formula & symmetry & system & method & remark & result \\
\hline
LaTiSb2 & P4/nmm & - & r2SCAN & - & density of states within about 0.4 eV of the Fermi energy 0.679 states/eV per atom \\
ZrNb5N6 & No. 187 & - & BLYP & - & density of states within about 0.4 eV of the Fermi energy 0.259 states/eV per atom \\
La2PtAl3 & R-3m & neutral N interstitial, 24-atom cell & PBEsol & - & density of states within about 0.4 eV of the Fermi energy 0.553 states/eV per atom \\
MoWPt4Si6 & No. 6 & - & optB86b-vdW & - & density of states within about 0.4 eV of the Fermi energy 0.219 states/eV per atom \\
ScSbSeTe2 & No. 12 & - & r2SCAN+D3(BJ) & - & density of states within about 0.4 eV of the Fermi energy 0.183 states/eV per atom \\
Sc2PdPt3Zn3 & No. 8 & - & PBEsol & - & density of states within about 0.4 eV of the Fermi energy 0.338 states/eV per atom; alloy formation enthalpy from the C2/m parent compounds Sc2Pt4Zn3 and Sc2Pd4Zn3 -6.005 meV per atom \\
LaSc2Ni & No. 123 & cobalt incorporated on the nickel sublattice, 1/8 substitution & AM05 & - & density of states within about 0.4 eV of the Fermi energy 1.183 states/eV per atom \\
CoFe & No. 99 & manganese incorporated on the cobalt sublattice (site 3 of 4), 1/16 substitution & r2SCAN & - & density of states within about 0.4 eV of the Fermi energy 0.457 states/eV per atom; spin polarization around the Fermi energy -40.60 %; net spin magnetic moment per cell 74.83 Bohr magnetons; maximum site-projected spin moment 2.888 Bohr magnetons \\
Pd2Te3 & No. 166 & neutral tellurium-on-palladium antisite, cell size N_atoms = 35 & rVV10 & - & density of states within about 0.4 eV of the Fermi energy 0.542 states/eV per atom \\
WMo7 & No. 123 & neutral molybdenum-on-tungsten antisite, cell size N_atoms = 32 & rev-vdW-DF2 & - & density of states within about 0.4 eV of the Fermi energy 0.679 states/eV per atom \\
Y2Ga3Al3 & No. 166 & - & LDA & - & density of states within about 0.4 eV of the Fermi energy 0.360 states/eV per atom \\
Mg5Ag6Al & No. 12 & manganese incorporated on the magnesium sublattice (site 3 of 3), 1/10 substitution & HSE06 & - & density of states within about 0.4 eV of the Fermi energy 0.240 states/eV per atom; spin polarization around the Fermi energy -4.37 %; net spin magnetic moment per cell 4.707 Bohr magnetons; maximum site-projected spin moment 4.622 Bohr magnetons \\
ZrTi2Fe3 & No. 123 & copper incorporated on the iron sublattice (next to 6 Fe, 4 Ti and 4 Zr), 1/12 substitution & HISS & - & density of states within about 0.4 eV of the Fermi energy 0.225 states/eV per atom \\
TaCo & No. 194 & - & optPBE-vdW & - & density of states within about 0.4 eV of the Fermi energy 1.181 states/eV per atom \\
GaAl2N2As & No. 1 & - & optB86b-vdW & - & density of states within about 0.4 eV of the Fermi energy 0.062 states/eV per atom \\
Ga3AlP2Sb2 & No. 160 & - & HSE06 & - & density of states within about 0.4 eV of the Fermi energy 0.025 states/eV per atom \\
Pd2AgAuSb8 & No. 139 & - & HSE06 & - & density of states within about 0.4 eV of the Fermi energy 0.340 states/eV per atom \\
Ba4TaRu3O12 & No. 166 & neutral vacancy on the barium sublattice (site 1 of 2), cell size N_atoms = 40 & PBEsol & - & density of states within about 0.4 eV of the Fermi energy 0.454 states/eV per atom; spin polarization around the Fermi energy -12.22 %; net spin magnetic moment per cell 4.855 Bohr magnetons; maximum site-projected spin moment 0.741 Bohr magnetons \\
Zr3Ti3Ge2Si & No. 157 & antimony incorporated on the germanium sublattice, 1/12 substitution & r2SCAN & - & density of states within about 0.4 eV of the Fermi energy 0.627 states/eV per atom \\
Si3C2Ge & No. 115 & neutral vacancy on the germanium sublattice, cell size N_atoms = 48 & LDA & doubtful & density of states within about 0.4 eV of the Fermi energy 0.165 states/eV per atom \\
Ac4CoCl5 & No. 12 & neutral vacancy on the actinium sublattice (6-fold site), cell size N_atoms = 30 & r2SCAN & - & density of states within about 0.4 eV of the Fermi energy 0.379 states/eV per atom \\
TaPt2Ni & No. 59 & titanium incorporated on the tantalum sublattice, 1/8 substitution & PBEsol & - & density of states within about 0.4 eV of the Fermi energy 0.565 states/eV per atom \\
VMo2NbS8 & No. 8 & - & rVV10 & - & density of states within about 0.4 eV of the Fermi energy 0.575 states/eV per atom \\
Co2NiB & C2 & - & r2SCAN & - & density of states within about 0.4 eV of the Fermi energy 0.701 states/eV per atom; spin polarization around the Fermi energy -49.04 %; maximum site-projected spin moment 1.708 Bohr magnetons \\